| formula | symmetry | method | E_form [eV/atom] |
|---|---|---|---|
| hexagonal GeSSe | P63mc, no. 186 | rev-vdW-DF2 | -0.21 |